{"compound": "AlB2PAs2", "space_group": "#44", "method": "r2SCAN meta-GGA", "ΔEf [eV atom⁻¹]": -0.22}
{"compound": "NbMoO4", "space_group": "#119", "method": "HSE06 hybrid DFT", "remark": "doubtful: it includes the strain energy of another functional's geometry", "ΔEf [eV atom⁻¹]": -2.13}
{"compound": "RbLiH2Br2Cl2", "space_group": "#5", "method": "PBEsol+D3", "ΔEf [eV atom⁻¹]": -1.42}
{"compound": "RbCl2", "space_group": "#139", "method": "DFT-LDA", "remark": "doubtful: it includes the strain energy of another functional's geometry", "ΔEf [eV atom⁻¹]": -1.48}
{"compound": "CdNi3O4", "space_group": "#223", "method": "r2SCAN meta-GGA", "ΔEf [eV atom⁻¹]": -1.06}
{"compound": "Sb2Ga2SSe5", "space_group": "Cm", "method": "rev-vdW-DF2", "ΔEf [eV atom⁻¹]": -0.37}
{"compound": "Rh4Co5", "space_group": "#139", "method": "WC", "remark": "doubtful: it includes the strain energy of another functional's geometry", "ΔEf [eV atom⁻¹]": 0.07}
{"compound": "Pt3Te2", "space_group": "#155", "method": "DFT-LDA", "remark": "doubtful: it includes the strain energy of another functional's geometry", "ΔEf [eV atom⁻¹]": -0.14}
{"compound": "Hf4Ti2PdSb", "space_group": "#6", "method": "r2SCAN meta-GGA", "ΔEf [eV atom⁻¹]": -0.31}
{"compound": "Mg5Sc4", "space_group": "I4/mmm", "method": "DFT (PBEsol)", "ΔEf [eV atom⁻¹]": -0.03}
{"compound": "MgIrZn2", "space_group": "#139", "method": "r²SCAN+SOC", "remark": "doubtful: it includes the strain energy of another functional's geometry", "ΔEf [eV atom⁻¹]": -0.32}
{"compound": "Fr2Ag4Cu2Te3S", "space_group": "Cm", "method": "HSE06 hybrid DFT", "remark": "doubtful: it relaxed to a cell whose proportions differ from the given one's by over 8%", "ΔEf [eV atom⁻¹]": -0.49}
{"compound": "Sr2Cu4Ga3Sn", "space_group": "P-4m2", "method": "HSE06 hybrid DFT", "ΔEf [eV atom⁻¹]": -0.30}
{"compound": "ZnTa2O6", "space_group": "P42/mnm", "method": "MACE-MPA-0 (machine-learned potential)", "ΔEf [eV atom⁻¹]": -2.71}
{"compound": "Cd3Hg2SeTe4", "space_group": "R3m", "method": "r2SCAN meta-GGA", "ΔEf [eV atom⁻¹]": -0.44}
{"compound": "CoPt2Ge4", "space_group": "#12", "method": "HSE06 hybrid DFT", "remark": "doubtful: it includes the strain energy of another functional's geometry", "ΔEf [eV atom⁻¹]": -0.31}